## ferroelectric orthorhombic hafnia, lithium-on-hafnium substitution, in the growth that favours it most, with chemical potentials relative to the elements of -2.8 eV for Li and -9.15 eV for Hf
r²SCAN with HSE06 band edges results
remark: the defect may not keep this charge in a larger cell; not checked against measurements
formation energy with Fermi level at valence band top (charge +2): 4.28 eV

## diamond (carbon), interstitial cobalt, in the growth that favours it most, with chemical potentials relative to the elements of 0 eV for Co
r²SCAN with HSE06 band edges results
remark: a lower state may be missing; not checked against measurements
formation energy with Fermi level at valence band top (charge +1): 13.21 eV
formation energy with Fermi level at valence band top (charge 0): 14.92 eV
formation energy with Fermi level at valence band top (charge -1): 17.98 eV
formation energy with Fermi level in mid gap: 14.92 eV

## ZnInGaO4 (R3m), Ca on Ga's site, in the growth that favours it most, with chemical potentials relative to the elements of -5.47 eV for Ca and -3.76 eV for Ga
r²SCAN with HSE06 band edges + a polaron self-interaction correction results
remark: not checked against measurements
formation energy with Fermi level at valence band top (charge 0): 2.32 eV

## alpha-silicon nitride, arsenic-on-silicon substitution, on the 6c site with 4 N neighbours at a mean 1.74 Å, in the growth that favours it most, with chemical potentials relative to the elements of 0 eV for As and -1.6 eV for Si
r²SCAN with HSE06 band edges results
remark: an unsure finite-size correction; not checked against measurements
formation energy with Fermi level at valence band top (charge -3): 18.13 eV

## 3C-silicon carbide, barium-on-carbon substitution, in the growth that favours it most, with chemical potentials relative to the elements of -0.74 eV for Ba and -0.28 eV for C
r²SCAN with HSE06 band edges results
remark: not converged with the cell's size; an unsure finite-size correction; not checked against measurements
formation energy with Fermi level at valence band top (charge +4): 7.16 eV
formation energy with Fermi level at valence band top (charge +3): 7.95 eV

## orthorhombic ordered Hf0.5Zr0.5O2 (Cmmm), interstitial sodium, in the growth that favours it most, with chemical potentials relative to the elements of -0.13 eV for Na
r²SCAN with HSE06 band edges + a polaron self-interaction correction results
remark: a lower state may be missing; the host itself is unstable; the chemical potentials are unsure; not checked against measurements
formation energy with Fermi level at valence band top (charge 0): 2.42 eV

## rutile titania (P42/mnm), fluorine-on-oxygen substitution, in the growth that favours it most, with chemical potentials relative to the elements of -4.1 eV for F and -3.71 eV for O
r²SCAN with HSE06 band edges + a polaron self-interaction correction results
remark: not checked against measurements
formation energy with Fermi level at valence band top (charge 0): 0.12 eV